First-principles data

Calculations on Sc₂NiN₂ (I4/mmm) with r2SCAN yield an average QTAIM charge of Ni of -0.13 e, an average QTAIM charge of Sc of 1.82 e and an average QTAIM charge of N of -1.75 e.

With r2SCAN, we obtain for Zn₂Ag₃ (Immm) an average QTAIM charge of Ag of -0.20 e and an average QTAIM charge of Zn of 0.30 e.